a-SiO2 with 4.1 OH/nm², etch step (*O)3Si(OH) + HCl(g) → (*O)2SiCl(OH) + *OH (HCl breaking the Si-O back bond), starting geometry around one Si atom: Si-O bonds of 1.59, 1.61, 1.64 and 1.65 Å, in a cell of 1.45 nm² | RPBE//r²SCAN+rVV10 (remark: r2SCAN+rVV10 missed its lab check on barriers; one patch of a glass that a learned potential made; one site of one small amorphous model; the surface is metastable, as it has a lower form) | activation energy E_a, referenced to the adsorbed state: 1.38 eV | energy of the transition state relative to the isolated reactants: 1.21 eV | reverse activation energy: 0.19 eV